{"formula": "PbGeAs2", "sg": "R3m", "xc": "PBE+D3(BJ)", "mean atomic volume [Å3/atom]": 30.0}